DFT results

r2SCAN gives LiMgGaAlPbBi in Pm a ρ of 6.02 g/cc, a decomposition energy (negative if stable) of 107 meV per atom, a cohesive energy Ec of 2.63 eV atom⁻¹ and a N(EF) of 0.26 per eV per atom. HSE06 gives ZnGe(NH3)2(NH)S2 in R3 a net spin moment of 0.00 μB/atom. r2SCAN+U+rVV10 predicts that MnF3 in P2_12_12_1, #19 has a net spin moment of 1.00 μB/atom. r2SCAN gives Ni2TlTe2(102) in I4/mmm, #139 an E_surf of 0.23 J/m².